DFT results

MgTe$_2$O$_5$ [Pbcn] was studied in DD-r2SCANH with spin-orbit coupling, where its computed band gap equals 4.2 eV.

ZrGe2 [Cmcm] was studied in r²SCAN, where its shear modulus equals 79 GPa and its Young's modulus equals 193 GPa.

Within r²SCAN, La$_2$LuFeO$_6$ [Cmc2$_1$] is found to have an energy of formation of -3.2 eV per atom.

Pb2Cl3F [Cmmm] was studied in HSE, where its computed least direct gap equals 4.75 eV, its density equals 5.28 g/cm³ and its energy above competing phases equals 56 meV/atom.